Calculated properties

Calculations on Mo(110) with adsorbed CHCHCHCCCHO with rev-vdW-DF2 yield a net adsorbate charge (Bader partitioning of the electron density) of -2.37 e, a ΔΦ upon adsorption (1 adsorbate per 1.12 nm²) of -0.52 eV and a maximum harmonic vibrational wavenumber of the adsorbate of 3080 cm⁻¹.

With RPBE, we obtain for [1-210]-tilt (10-14) symmetric grain boundary in hexagonal close-packed ruthenium (remark: the same calculation in r2SCAN missed its lab check) a grain boundary formation energy of 1.696 J/m2.

With DFT-HSE06, we obtain for a substitutional Si impurity at the Se site in zinc selenide a full width at half maximum of the emission band at 300 K for hole capture at charge -1 of 0.35 eV.

With r2SCAN+rVV10, we obtain for a P atom (bonded to 3 C, and to Cu of the surface) of intact adsorbed PMe3 on bare Cu(111) (coverage 1.14 per nm²) a P–C bond length of 1.83 angstrom, a P–Cu bond length to the surface of 2.23 angstrom and a vertical distance above the highest heavy atom of the adsorbate-free surface of 2.4 angstrom.

With DFT-HSE06, we obtain for Fe at an interstitial site in magnesium oxide (Δμi = 0 for all elements, relative to the elemental phases) (remark: a lower state may be missing; a hybrid suits this metal reservoir poorly; not checked against measurements) a defect formation energy E^f for a mid-gap Fermi level of 7.55 eV, an equilibrium charge state for a mid-gap Fermi level of 2 e, a formation energy in the +3 charge state with the Fermi level at the valence band maximum of -0.19 eV, a formation energy in the +2 charge state with the Fermi level at the valence band maximum of 1.02 eV, a formation energy in the +1 charge state with the Fermi level at the valence band maximum of 4.51 eV and a formation energy in the 0 charge state with the Fermi level at the valence band maximum of 9.90 eV.

Calculations on Ru at an interstitial site in monoclinic hafnia [P21/c] (lowest-energy configuration for each charge state) with DD-r2SCAN (remark: the spin is unsure; the supercell may bias an open shell's anisotropy; not checked against measurements) yield a lowest eigenvalue of the elastic dipole tensor in charge state +2, with the Fermi level at the VBM (positive for lattice expansion) of 4.2 eV, an intermediate principal component of the defect elastic dipole in charge state +2, Fermi energy at the valence-band maximum, positive for a defect that expands the host of 13.8 eV and a maximum eigenvalue of the elastic dipole tensor Pij for q = +2 and EF = E_VBM (positive = expansive) of 19.3 eV.

With ωB97M-V/SMD//B3LYP-D4 with no outer waters, we obtain for the aqueous conversion of [Hf(C2H5NO2)(OH)4(H2O)] (distorted octahedral, singlet, ligand bound by 1 carboxyl O, protonated at amine N) to [Hf(C2H4NO2)(OH)3(H2O)] (octahedral, singlet, ligand bound by 1 amine N and 1 carboxyl O) (balanced by liquid water; ligand, in any protonation state: glycinate) (remark: not checked against measurements) a ΔG⦵ at 25 °C of -19.9 kJ mol⁻¹.

With r2SCAN+rVV10, we obtain for the Al(111)/Pca2_1-ZrO2(111)/Al(111) junction in short circuit (6 cation layers thick, fcc Al strained to match the film, abrupt interfaces, single domain, polarization referenced to cubic fluorite) (remark: not checked against measurements) an out-of-plane polarization change ΔPz from cubic fluorite to the film-center structure at zero field of 33.8 μC cm⁻², an electric flux density at the center of the film of 34.2 μC cm⁻², an out-of-plane strain at the film centre with respect to bulk constrained to the same in-plane lattice of -0.1 % and a mean bulk cation–anion polar displacement along the out-of-plane direction of 0.17 angstrom.

Calculations on an isolated [10-10] wire in vacuum, 0.95 nm in diameter, of osmium [P63/mmc] (24 atoms per unit cell) with DFT-r2SCAN (remark: this method missed its lab check on elements' work functions; magnetic here, unlike the bulk, perhaps spuriously) yield an electron work function of 4.69 eV.

Calculations on P on Si's site in HfSiO4 [I41/amd] (net spin 1 μB at charge -4 and 0 μB at charge -5) with DD-r2SCAN (remark: it has rearranged away from the named sites; one charge is never the lowest (negative U); an unsure charge correction; such values missed their lab check) yield a vertical optical transition energy for electron ionization at q = -5 of 3.23 eV and an Eem for hole capture at q = -5 (vertical, if radiative) of 5.36 eV.

With HSE06 + Boltzmann transport with a constant relaxation time, we obtain for Mg4Ir7As6 [Im-3m] (structure optimized with r2SCAN) (remark: the same calculation in r2SCAN missed its lab check on Hall coefficients for a constant mean free path) an ordinary Hall coefficient R0 in the weak-field limit at 295 K (negative for electron-like carriers) of 8.59 ×10⁻¹⁰ m³/C.

Calculations on the gas-phase reaction GeF4 + H2O → GeF3(OH) + HF with ωB97M-V//PBE0-D3(BJ) (remark: not checked against measurements; the barrier from the reactants' complex may be much higher) yield a ΔH^‡ at 298 K for one step, referenced to isolated reactants of 47.7 kJ mol⁻¹, a one-step free-energy barrier at T = 298 K and p = 1 bar, measured from the isolated reactants of 88 kJ mol⁻¹, a one-step free-energy barrier at T = 500 K and p = 1 bar, measured from the isolated reactants of 116 kJ mol⁻¹ and a one-step free-energy barrier at T = 700 K and p = 1 bar, measured from the isolated reactants of 144 kJ mol⁻¹.

With ωB97M-V//ωB97X-D3(BJ), we obtain for dissociative attachment (e + BrCl → Br⁻ + Cl, gas phase) (remark: not checked against measurements) a 0 K thermochemical limit for the reaction of -1.07 eV.

Calculations on the reaction OH* → H* + O* on Rh(211) precovered with 7.5 O per nm² (1.07 nm² cell) with RPBE//rev-vdW-DF2 (remark: not checked against measurements) yield a ΔEr (each adsorbed species calculated separately) of 0.92 eV.

With HSE06-D3(BJ)//r2SCAN+rVV10, we obtain for tetrakis(ethylmethylamido)hafnium adsorbed on amorphous WO3 with 4.1 OH/nm² (model of the native oxide on W) (1.46 nm² periodic slab model) (remark: not checked against measurements; one patch of a glass that a learned potential made) a non-dissociative adsorption energy (negative if bound) of -1.82 eV.

With DFT-r2SCAN, we obtain for a Ga atom (bonded to 4 O; to 5 O without the defect; 2.44 Å from the defect) at interstitial H (charge -1; as a hydroxyl; nearest metals Ga at 2.4 Å, Ga at 2.4 Å, Ga at 2.6 Å, In at 2.9 Å and In at 3.1 Å) in amorphous In-Ga oxide (In:Ga = 1:1) (remark: such values missed their lab check; a learned potential made the glass; it may ionize in a larger cell; metals trap two of the electrons, and in HSE06 such forms are almost never as stable as charge +1; includes a lasting rearrangement of the glass) a ⁷¹Ga quadrupolar coupling constant C_Q of 8.7 MHz and an asymmetry ηQ of the quadrupole coupling tensor of 0.40.

With r2SCAN+rVV10, we obtain for the reaction O-H* + SiMe3(NEt2) → O-SiMe3* + HNEt2 (first ligand exchange) on α-cristobalite SiO2(101) with 4.9 single silanols per nm² (1.63 nm² cell) a length of the newly formed Si-O bond in the product of 1.67 angstrom.

Calculations on the reaction of [Si(C2H3O2)2(OH)2] with H2O in water to give [Si(C2H3O2)2(OH)3]⁻ and H⁺ (ligand, in any protonation state: acetate) with LC-ωPBE-D3(BJ)/SMD//B3LYP-D4 with no outer waters and a literature proton hydration energy (remark: the same calculation in ωB97M-V/SMD missed its lab check; the method's mean absolute error on like measurements is 4.1 log units) yield an acid ionization constant (pK_a) at 25 °C of 4.4.

With PBEsol ΔSCF on r2SCAN+rVV10 geometries, we obtain for a surface Si atom (bonded to 3 Si, and to Si of the adsorbate; 0.3 Å below the adsorbate-free surface's top heavy atom) beside reacted SiF4 (split into F3Si (on Si) and F (on Si)) on bare Si(100), with buckled dimers (p(2×2)) (coverage 0.85 per nm²) (remark: its lab check passed, but had no case like this; other products may be lower) an EB(Si 2p3/2) (adsorbate-free surface E_vac = 0, calibrated to one experimental line) of 104.59 eV and a Si 2p3/2 chemical shift referenced to the substrate's own Si 2p3/2 line of 0.25 eV.

Calculations on the SiCH3* + H* → CH4* + Si* step on the Si-terminated (10-12) facet of NbSi2 with harmonic transition-state theory on r2SCAN+rVV10//rev-vdW-DF2 (remark: the same calculation in rev-vdW-DF2 missed its lab check on barriers) yield a base-10 logarithm of the per-site forward rate constant in s⁻¹ at 200 °C and unit coverages of -12.2, a base-10 logarithm of the per-site forward rate constant in s⁻¹ at 300 °C and unit coverages of -7.7, a base-10 logarithm of the per-site forward rate constant in s⁻¹ at 400 °C and unit coverages of -4.6 and a 300 °C reverse rate constant per site at unit coverages, log10(k/s⁻¹) of -2.5.

With LC-ωPBE-D3(BJ)/SMD//B3LYP-D4, we obtain for the aqueous cleavage of the Si-O bond of Si(OH)2-O in the ring Si(OH)2O(SiH2O)2 (a cluster model of strained SiO2) by F⁻ (3 additional explicit water molecules, 1 M etchant, associative mechanism) (remark: this method missed its lab check) a Gibbs energy of activation at 25 °C taken as the largest increase from the reactants or any preceding minimum of 54.7 kJ mol⁻¹ and a log10 of the Eyring rate constant per bond (s⁻¹) at 25 °C and 1 M etchant of 3.2.

With r2SCAN+rVV10, we obtain for magnesium-doped HfO2 in the polar Pca2_1 phase, Mg on 3.12% of cation sites with compensating V_O on 1.56% of O sites ((111) film, biaxial strain ε = -2%, one Hf31MgO63 quasirandom cell, lowest-lying unconstrained +P to −P path found, 32 f.u.) (remark: not checked against measurements) a polarization reversal barrier of 29.3 meV per formula unit.

With harmonic transition-state theory on optB88-vdW//rev-vdW-DF2, we obtain for the surface reaction SiN(CH3)2(ads) + H(ads) → HN(CH3)2(ads) + Si(ads) on Ni-terminated δ-Ni2Si(100) (lattice parameters b < a < c) (remark: the same calculation in rev-vdW-DF2 missed its lab check on barriers) a base-10 logarithm of the per-site forward rate constant in s⁻¹ at 200 °C and unit coverages of -4.6, a base-10 logarithm of the per-site forward rate constant in s⁻¹ at 300 °C and unit coverages of -1.6 and a base-10 logarithm of the per-site forward rate constant in s⁻¹ at 400 °C and unit coverages of 0.6.

Calculations on Fe at an interstitial site in β-silicon nitride (charge +2, spin 2, about Ci symmetry, nucleus: N with 3 Si at 1.76 to 1.78 Å and 1 Fe at 2.38 Å, 2.38 Å from the atom with the most spin, mean of 6 alike) with r2SCAN on HSE06 geometries yield a ¹⁴N quadrupole coupling constant e²qQ/h of -1.10 MHz and a spin density integrated over the atom's Voronoi cell of 0.046 electrons.

With r2SCAN-D4/SMD//B3LYP-D4, we obtain for the aqueous cleavage of the Ge-Si bond of GeH(OH)2-SiH3 (a cluster model of SiGe) by HF (3 further explicit waters, etchant at 1 mol/L, associative path) (remark: this method missed its lab check; in ωB97M-V/SMD it lies below a neighboring minimum, so is no barrier from that side) a G(TS1) − ΣG(isolated reactants) at 25 °C (Ge–F bond formation and 2 H transfers) of 37.1 kJ mol⁻¹ and a relative free energy of TS3 (2 H transfers, 25 °C, isolated reactants = 0) of 131.2 kJ mol⁻¹.

With RPBE//rev-vdW-DF2, we obtain for the reaction SiH2N(CH3)2* → N(CH3)2* + SiH2* on Si-terminated MnP-type RhSi(011) (axes b < a < c) (remark: not checked against measurements) a ΔEr (each adsorbed species calculated separately) of 0.36 eV.

With binary-encounter-Bethe (BEB) theory on Hartree-Fock orbitals with an ωB97M-V threshold, we obtain for gaseous Ru(CO)(NH3) (name: ammine(carbonyl)ruthenium) (remark: not checked against measurements; Hartree-Fock's electronic state may differ from DFT's) a total electron-impact ionization cross section Q_ion(50 eV) of 12.2 Å², a total electron-impact ionization cross section Q_ion(70 eV) of 12.8 Å², a total electron-impact ionization cross section Q_ion(100 eV) of 12.6 Å², a total electron-impact ionization cross section Q_ion(200 eV) of 10.3 Å², a total electron-impact ionization cross section Q_ion(500 eV) of 6.21 Å² and a total electron-impact ionization cross section Q_ion(1000 eV) of 3.81 Å².

With LAK on r2SCAN geometries, we obtain for Ta-doped SnO2 (P42/mnm, 6.25% of Sn sites substituted, 1.7×10²¹ cm⁻³) (without spin-orbit coupling, periodic arrangement of neutral dopant atoms, undoped bulk r2SCAN cell dimensions) (remark: not checked against measurements; dopant states pin the Fermi level, so the carrier count is an estimate) a scattering potential of the dopant for conduction electrons (product of cell volume and r.m.s. matrix element, wave vector change 0.82 Å⁻¹, 1.90 eV from the band edge) of 37 eV Å³.

With HSE06 on r2SCAN+rVV10 geometries, we obtain for Mg-Si co-doped wurtzite AlN with 16.7% Mg and 16.7% Si on the cation sites ((0001) layer biaxially strained by +1%, one Al32Mg8Si8N48 quasirandom cell, no configurational averaging) (remark: this method missed its lab check) a calculated energy gap (counting any defect levels) of 4.22 eV.

Calculations on the gas-phase oxidative addition Ru(cod)(CO)2 + NH3 → RuH(NH2)(cod)(CO)2 (cod: 1,5-cyclooctadiene) with PW6B95-D3(BJ)//ωB97X-D3(BJ) (remark: the same calculation in ωB97M-V missed its lab check on transition metals' reaction enthalpies) yield an enthalpy change of the reaction at 298 K of 13.8 kJ mol⁻¹.

With DFT-r2SCAN, we obtain for an O atom (bonded to 1 In and 2 Ga; 3.88 Å from the defect) at interstitial H (charge -1; as a hydroxyl; nearest metals Ga at 2.5 Å, In at 2.6 Å, Ga at 2.7 Å, Ga at 3.0 Å and Ga at 3.1 Å) in non-crystalline In-Ga oxide of metal composition In:Ga = 1:5 (remark: such values missed their lab check; a learned potential made the glass; metals trap two of the electrons, and in HSE06 such forms are almost never as stable as charge +1) a ¹⁷O quadrupolar coupling constant C_Q of 6.23 MHz and an asymmetry ηQ of the quadrupole coupling tensor of 0.03.

Calculations on a free-standing 1.09 nm diameter [2-1-10] nanowire of WC [P-6m2] (26 atoms per repeat, as W13C13, 300 K, current along the wire) with PBEsol + non-self-consistent spin-orbit coupling on rescaled r2SCAN geometries (remark: not checked against measurements; functionals differ widely on its moments; its moments gain little, and may vanish with more k-points; run without spin, though it may be magnetic) yield a conductance in the ballistic limit of 7.35 G₀, a conductance per unit cross-section in the ballistic limit of 0.616 ×10¹⁵ S/m², a ballistic G/A as a fraction of the bulk value of 2.06 and a conductivity relative to bulk at the same constant relaxation time of 1.79.